Crystal & Symmetry & Case & Functional & Remark & Result \\
\hline
wurtzite gallium nitride & - & P at the N position complexed with a vacancy on the Ga sublattice, charge -3, Cs symmetry, local vibrational mode: the 3rd highest of 3, in a phonon gap & HSE06 at r2SCAN's lattice & its lab check passed, but had no case like this & harmonic wavenumber 399 cm-1 \\
clean (111) surface of rhodium & - & band of the rock of CH3 bonded to Si (mixed with the antisymmetric Si-C stretch of CH3 bonded to Si; the lower in wavenumber of 2 such; 3 modes per cell) at the reacting site after the step SiMe3(NMe2) → SiMe3* + NMe2*, 1.0 nm² surface cell & r2SCAN+rVV10 & such values missed their lab check in r2SCAN+rVV10; the product may have lower forms & harmonic wavenumber (intensity-weighted mean) 694 cm-1; harmonic wavenumber with D in place of H 581 cm-1 \\
bare Ru(0001) & - & band of the symmetric stretch of H bonded to Ru and Si (mixed with the antisymmetric stretch of H bonded to Ru and Si; 2 modes per cell) at the reacting site after the step SiH3(NiPr2) → SiH3* + NiPr2*, 1.0 nm² cell & r2SCAN+rVV10 & such values missed their lab check in r2SCAN+rVV10; the product may have lower forms & harmonic wavenumber (intensity-weighted mean) 1725 cm-1; harmonic wavenumber with D in place of H 1226 cm-1 \\
zinc-blende indium phosphide & - & Be at the In position complexed with O at the P position, charge +2, Cs symmetry, local vibrational mode: the highest of 8 found about its light atoms, shared by the defect's Be and O & r²SCAN & - & harmonic wavenumber 1043 cm-1; harmonic wavenumber (64-site cell, one k-point) 1059 cm-1; harmonic wavenumber (¹⁸O in place of ¹⁶O at the defect's O) 1011 cm-1 \\
ZrSiO4 & I41/amd & La on Zr's site next to interstitial H, charge 0, C1 symmetry, local vibrational mode: the highest of 4, mainly a stretch of O-H & HSE06 at r2SCAN's lattice & rough, as the stretch pulls hard on its neighbours & harmonic wavenumber (96-site cell, one k-point) 3264 cm-1 \\
α-Al2O3 & R-3c & C on Al's site next to F on O's site, charge +3, C1 symmetry, local vibrational mode: the highest of 3 & HSE06 at r2SCAN's lattice & its lab check passed, but had no case like this & harmonic wavenumber 1446 cm-1 \\
OH-terminated α-cristobalite SiO2(101) with 4.9 single Si-OH groups per nm² & - & band of the torsion of OH bonded to Hf (one mode per cell) at the reacting site after the step Hf-O-H* + Hf(NMe2)4 → Hf-O-Hf(NMe2)3* + HNMe2 (earlier: HfCl4 binds at O-H and loses Cl as HCl, then H2O replaces the grafted group's Cl with OH, releasing HCl (three times)), 1.6 nm² surface cell & rev-vdW-DF2 & such values missed their lab check in r2SCAN+rVV10; the product may have lower forms; less sure, as it couples to atoms that were held & harmonic wavenumber 308 cm-1 \\
Ir(111) surface with a (2×2) overlayer of O in fcc hollows at 0.25 ML coverage & - & band of the skeletal bend at CH bonded to two C and Ir (mixed with the skeletal bend at Ir bonded to two C and 9 Ir; bend of CH bonded to two C and Ir; the highest in wavenumber of 4 such; 2 modes per cell) at the reacting site after the step RuCp2 → Ru(C5H5)* + C5H5*, 1.0 nm² surface cell & r2SCAN+rVV10 & such values missed their lab check in r2SCAN+rVV10; the product may have lower forms & harmonic wavenumber (intensity-weighted mean) 784 cm-1 \\
hydrogen-terminated germanium (111) with one hydrogen atom on every surface atom & - & band of the symmetric Mo-O stretch of O bonded to Mo (one mode per cell) at the reacting site after the step Ge-H* + MoO2Cl2 → Ge-MoO2Cl* + HCl, 1.2 nm² surface cell & rev-vdW-DF2 & the product may have lower forms & harmonic wavenumber 971 cm-1 \\
clean (110) surface of molybdenum & - & band of the antisymmetric deformation of CH3 bonded to N (the higher in wavenumber of 2 such; 2 modes per cell) at the reacting site after the step SiMe3(NMe2) → SiMe3* + NMe2*, 1.1 nm² surface cell & rev-vdW-DF2 & such values missed their lab check in r2SCAN+rVV10; the product may have lower forms & harmonic wavenumber (intensity-weighted mean) 1432 cm-1 \\
otherwise H-terminated Si(001)-2×1 & - & band of the symmetric Ge-H stretch of GeH3 bonded to Si (one mode per cell) at the reacting site after the step Ge2H6(g) → GeH3* + GeH3* (at the two atoms of one dimer (bare Si and bare Sn)), 2.4 nm² surface cell & rev-vdW-DF2 & the product may have lower forms & harmonic wavenumber 2032 cm-1 \\
4H-silicon carbide & - & Cl at the C position complexed with P at the Si position, 4H polytype, charge +1, Cs symmetry, local vibrational mode: the 2nd highest of 3, mostly of atoms other than the defect's P, in a phonon gap & r²SCAN & its lab check passed, but had no case like this & harmonic wavenumber 673 cm-1; harmonic wavenumber (¹³C in place of ¹²C at a C 1.81 Å from the defect's P) 656 cm-1 \\
hydroxylated monoclinic HfO2(-111), with 2.3 terminal OH and 2.3 bridging OH per nm² & - & band of the O-H stretch of hydrogen-bonded OH bonded to two Hf (the lower in wavenumber of 2 such; one mode per cell) at the reacting site before the step O-H* + O-MoO2Cl* → (O)2MoO2* + HCl (earlier: MoO2Cl2 binds at O-H and loses Cl as HCl), 1.3 nm² cell & PBEsol & such values missed their lab check in r2SCAN+rVV10; other bonds also changed, which the equation doesn't show & harmonic wavenumber 2799 cm-1 \\
clean (111) surface of aluminum & - & band of the Al-Cl stretch of Cl bonded to Al and Mo (3 modes per cell) at the reacting site after the step MoOCl4 → MoOCl3* + Cl*, 1.1 nm² surface cell & PBEsol & such values missed their lab check in r2SCAN+rVV10; the product may have lower forms & harmonic wavenumber (intensity-weighted mean) 315 cm-1 \\
2H-tungsten disulfide & - & C at the S position complexed with a vacancy on the W sublattice, 2H polytype, at the measured lattice, charge 0, C1 symmetry, local vibrational mode: the highest of 6 & PBEsol & - & harmonic wavenumber 818 cm-1 \\
β-Si3N4(0001) covered with NH2 (6.0 nm⁻²) and NH (6.0 nm⁻²) & - & band of the symmetric C-H stretch of CH2 bonded to two C (mixed with the C-H stretch of CH2 bonded to two C; one mode per cell) at the reacting site after the step Ru(chd)(CO)3 → Ru(chd)(CO)2* + CO (chd = 1,3-cyclohexadiene), 1.5 nm² surface cell & rev-vdW-DF2 & such values missed their lab check in r2SCAN+rVV10; the product may have lower forms & harmonic wavenumber 2886 cm-1 \\
monoclinic zirconium dioxide & P21/c, #14 & N at the O position complexed with Si at the Zr position, charge -1, at a 4-fold site of O, C1 symmetry, local vibrational mode: the highest of 3, mainly a stretch of O-Si & r²SCAN & its lab check passed, but had no case like this & harmonic wavenumber 868 cm-1; harmonic wavenumber (³⁰Si in place of ²⁸Si at the defect's Si) 860 cm-1 \\
clean AlN(10-10) slab & - & band of the Al-O stretch of O bonded to Al and Mo (mixed with the Mo-O stretch of O bonded to Al and Mo; one mode per cell) at the reacting site after the step MoO2Cl2 → MoO2Cl* + Cl*, 0.9 nm² surface cell & PBEsol & the product may have lower forms & harmonic wavenumber 651 cm-1 \\
amorphous InGaZnO4 surface carrying 6.9 × 10¹⁴ OH/cm² & - & band of the bend of OH bonded to two Zn (the higher in wavenumber of 2 such; one mode per cell) at the reacting site before the step O-H* + O-WF5* → (O)2WF4* + HF (earlier: WF6 binds at O-H and loses F as HF), 1.2 nm² surface cell & PBEsol & such values missed their lab check in r2SCAN+rVV10; one small patch, and a learned potential made the glass & harmonic wavenumber 883 cm-1 \\
rutile SnO2 & P42/mnm & Al on Sn's site next to N on O's site, charge +4, C1 symmetry, local vibrational mode: the 2nd highest of 6 found about its light atoms, an asymmetric O-N-O stretch & RPBE at r2SCAN's lattice & its lab check passed, but had no case like this; the defect has a further local mode, which wasn't calculated & harmonic wavenumber 1128 cm-1 \\
cubic diamond (carbon) & - & C self-interstitial, charge -2, Cs symmetry, local vibrational mode: the 3rd highest of 3 found about its light atoms & PBEsol at r2SCAN's lattice & the structure may be metastable in r2SCAN & harmonic wavenumber 1450 cm-1 \\
rock-salt magnesium oxide & - & B at the Mg position complexed with F at the O position, charge 0, Cs symmetry, local vibrational mode: the 2nd highest of 2, an asymmetric O-B-O stretch & HSE06 at r2SCAN's lattice & its lab check passed, but had no case like this & harmonic wavenumber 891 cm-1 \\
NH-terminated TiN(111), with NH occupying all the next-layer N sites & - & band of the antisymmetric Ti-N stretch of N bonded to Mo and three Ti (mixed with the antisymmetric Ti-N stretch of NH bonded to three Ti; Mo-Cl stretch of Cl bonded to Mo; one mode per cell) at the reacting site after the step N-H* + MoO2Cl2 → N-MoO2Cl* + HCl, 0.9 nm² surface cell & r2SCAN+rVV10 & such values missed their lab check in r2SCAN+rVV10; an idealized termination; the product may have lower forms; less sure, as it couples to atoms that were held & harmonic wavenumber 408 cm-1; harmonic wavenumber with D in place of H 400 cm-1 \\